Computed values

We ran PBE+D3(BJ) on a sheet of InScTe3 (space group Cm) (2 layers) (remark: doubtful) and found that its workfunction is 4.72 eV.